melt-quenched amorphous InGaZnO4 (quench rate 270 K/ps), O atom (neighbours Ga at 1.89 Å (which has 4 O), Zn at 2.06 Å (4 O), In at 2.27 Å (4 O), In at 2.45 Å (5 O); 2.45 Å from the defect) at an O vacancy (charge +1; the missing O was bonded to 3 In and 1 Ga; nearest metals In at 1.5 Å, In at 2.1 Å, In at 2.4 Å, Ga at 2.8 Å and In at 3.6 Å); LAK on r2SCAN geometries (remark: not checked against measurements; a learned potential made the glass; this form is never the stable one in HSE06); ¹⁷O isotropic hyperfine coupling constant -56.2 MHz; smallest-magnitude principal value of the ¹⁷O hyperfine tensor -49.7 MHz; ¹⁷O hyperfine coupling A_yy (intermediate-magnitude principal value) -49.9 MHz; largest-magnitude principal value of the ¹⁷O hyperfine tensor -69.1 MHz